DFT (PBEsol) predicts that the intrinsic stacking fault on (1 1 1) with displacement vector 1/6[1 1 -2] in fcc Ir (remark: not checked against measurements) has a stacking fault energy of 0.391 J/m².